DFT results

Within DFT (PBEsol), Pt5InGe (P4/mmm) is found to have a DOS within ~0.4 eV of EF of 0.472 states/eV per atom.
C-site Ge in Ta2GaC MAX phase (P6_3/mmc) (1 in 8) was studied in HSE06 hybrid DFT, where its DOS within ~0.4 eV of EF equals 0.327 states/eV per atom.